First-principles data

When the SiH₃SiHSiH₃ adsorbate on the Si termination of TaSi₂(101̄2) with an existing CH₃ adlayer (7.9 CH₃ nm⁻²) (periodic surface cell of 1.53 square nanometres) is calculated with r2SCAN+rVV10//rev-vdW-DF2 (remark: the same calculation in rev-vdW-DF2 missed its lab check on clean surfaces; the surface itself rearranges; the layer rearranges into a higher form than its reference, and a lower one may exist; an adsorbed state may be short-lived; an adsorbate has partly split; the layer has a lower arrangement that the search missed), the change in adsorbate binding energy from the clean surface (positive = weakened, negative = strengthened) is 1.49 eV.